DFT results

Si (Fd-3m), in shear on (111) along [11-2], other stresses relaxed by DFT (r2SCAN) → separation of the neighboring silicon atoms pulled apart most when sheared to 38.5% strain 2.424 angstrom, separation of the neighboring silicon atoms pulled apart most when sheared to 42% strain 2.430 angstrom, separation of the neighboring silicon atoms pulled apart most when sheared to 45.5% strain 2.437 angstrom